Computed values

With PET-OMat-S (machine-learned potential), we obtain for Ag4SiGeSe6 [Cm] (remark: without LO-TO splitting) a highest optical phonon frequency at Γ of 406 cm^-1.
With DFT-r2SCAN, we obtain for BaMoF6 [R-3] (remark: doubtful: the run may have ended in a false, metastable or unconverged electronic or spin state; without LO-TO splitting) a highest optical phonon frequency at Γ of 628 cm^-1.